When O3 adsorbed on bare β-Si3N4(0001) (coverage 0.67 per nm², intact) is calculated with HSE06-D3//r²SCAN+rVV10 (remark: not checked against measurements; the surface is metastable, as it has a lower form; at best metastable, as a reacted form is lower in r2SCAN+rVV10), the electronic adsorption energy ΔE<sub>ads</sub>, exothermic negative is -3.09 eV.

When CCHC(CC)CHCHCC adsorbed on Ru(0001) precovered with 9.8 O per nm² (1.02 nm² cell) is calculated with rev-vdW-DF2 (remark: this method missed its lab check on clean surfaces; the layer rearranges into a higher form than its reference, and a lower one may exist; an adsorbed state may be short-lived), the formation energy w.r.t. CH<sub>4</sub>(g) + H<sub>2</sub>(g) is 13.94 eV and the ΔE<sub>ads</sub> relative to the clean surface (positive = weaker adsorption) is 4.08 eV.